{"formula": "trigonal RePt3B", "sg": "P-3m1, trigonal", "xc": "r2SCAN", "remark": "the magnetic order is undecided", "absolute DOS spin polarization at E_F [%]": 0.0}
{"formula": "cubic YbScAu2", "sg": "Fm-3m, cubic", "xc": "r2SCAN+rVV10", "absolute DOS spin polarization at E_F [%]": 22}
{"formula": "trigonal BiMn2O6", "sg": "P-31m, trigonal", "xc": "r2SCAN+U", "absolute DOS spin polarization at E_F [%]": 9, "FM stabilisation energy against the most favourable competing order [meV per magnetic atom]": 29}